DFT results

amorphous SiO2 surface bearing 4.1 OH groups per nm², inhibitor layer of (tert-butyl)(dimethylamino)dimethylsilane (bound by SiMe2(tBu)(NMe2) + H* → SiC6H15* + C2H7N), simulation cell cross-section 1.45 nm²
functional: r2SCAN+rVV10
remark: this method missed its lab check on layers' densities and losses; one patch of a glass that a learned potential made; the slab has a lower form
θ_sat, until sites run out or further molecules gain over 0.6 eV less than the first: 2.1 molecules per nm²